Formula & Symmetry & Method & Remark & Enthalpy of mixing ΔH_mix from the P2 end members YScTa2O8 and YScNb2O8 [meV atom⁻¹] \\
\hline
Nb1 O8 Sc1 Ta1 Y1 & P2, monoclinic & HSEsol & doubtful: it includes the strain energy of another functional's geometry & 1.168 \\